Formula & Symmetry & Case & Functional & Remark & Defect formation energy [eV] \\
\hline
NbMoS2Se2 & P-6m2 & neutral Nb-on-Mo antisite, 24-atom cell, from the pure elements & r²SCAN & doubtful: it includes the strain energy of another functional's geometry & -0.49 \\
monoclinic Ga$_{4}$Al$_{3}$As$_{7}$ & Cm, #8 & neutral Al vacancy (V$_{\mathrm{Al}}$) (site 1 of 3), 28-site supercell, all Δμ = 0 relative to the elemental phases & DFT-LDA & - & 3.77 \\
cubic NbAl$_{12}$ & Im$\bar{3}$, #204 & neutral Al vacancy (V$_{\mathrm{Al}}$), 26-atom supercell, Al-rich conditions & optB88-vdW & doubtful: it includes the strain energy of another functional's geometry & 1.22 \\
trigonal ordered Si$_{0.125}$Ge$_{0.875}$ & P3m1, #156 & neutral Ge on the Si site (Ge$_{\mathrm{Si}}$), 72-atom supercell, Si-rich conditions & r²SCAN & doubtful: it includes the strain energy of another functional's geometry & -0.05 \\
GeBiSbSe$_{4}$ & - & neutral Bi on the Sb site (Bi$_{\mathrm{Sb}}$) in a sheet, 28-site supercell, all Δμ = 0 relative to the elemental phases & rev-vdW-DF2 & - & -0.27 \\
cubic Ti$_{3}$TlC & Pm$\bar{3}$m, #221 & neutral C vacancy (V$_{\mathrm{C}}$), 35-site supercell, all Δμ = 0 relative to the elemental phases & GGA-PBEsol & - & 2.72 \\
rhombohedral NaInSe$_{2}$ & R$\bar{3}$m, #166 & neutral Na on the In site (Na$_{\mathrm{In}}$), 28-site supercell, all Δμ = 0 relative to the elemental phases & GGA-PBE & doubtful: it includes the strain energy of another functional's geometry & 1.31 \\
In4AlAsP4 & Cm & neutral Li interstitial, 30-atom cell, from the pure elements & r²SCAN & - & 0.27 \\
chalcopyrite copper aluminum diselenide & - & neutral Se vacancy (V$_{\mathrm{Se}}$), 32-site supercell, all Δμ = 0 relative to the elemental phases & GGA-PBE & - & 3.07 \\
cubic Ba$_{4}$As$_{3}$ & I$\bar{4}$3d, #220 & neutral O at an interstitial site (O$_{\mathrm{i}}$), 28-atom supercell, As-rich conditions & PBE+D3(BJ) & doubtful: it includes the strain energy of another functional's geometry & -2.47 \\
tetragonal Cu$_{2}$OSe & P$\bar{4}$m2, #115 & neutral O interstitial (O$_{\mathrm{i}}$), 32-site supercell, all Δμ = 0 relative to the elemental phases & GGA-PBE & - & -0.11 \\
Cd4S2SeTe & Pm & neutral Cd-on-Te antisite, 32-atom cell, from the pure elements & PET-OMat-S+D3(BJ) (machine-learned potential) & - & 2.36 \\